Simulation summary

Within rev-vdW-DF2//r2SCAN+rVV10, the etch step (*Si)2(*SiCl)SnCl + HCl(g) → (*Si)(*SiCl)SnCl2 + *SiH (HCl breaking the Sn-Si back bond; Sn in place of the reacting Si atom) on chlorine-passivated Si(100)-2×1 surface with one chlorine atom on each dimer atom (cell area 1.18 nm²) (remark: not checked against measurements) is found to have an adsorption energy E$_{ads}$ before reaction (negative = exothermic) of -0.19 eV and a reaction energy from separated reactants to product of 0.18 eV.

Within r2SCAN+rVV10, the etch step (*O)Si(CH3)3 + COF2(g) → (*O)SiF(CH3)2 + CH3(COF)(g) (COF2 replacing CH3) on (101) surface of α-cristobalite SiO$_2$ bearing 2.4 trimethylsiloxy and 2.4 OH groups per nm² (1.63 nm² supercell) (remark: not checked against measurements) is found to have an E$_{ads}$ before reaction (negative = bound) of -0.36 eV, an overall reaction energy, separated reactants to separated products of -1.93 eV, an E$_{rxn}$ at the best site found, isolated reactants to isolated products of -2.22 eV and a ΔE$_{rxn}$ (separated reactants → adsorbed products, before desorption) of -2.55 eV.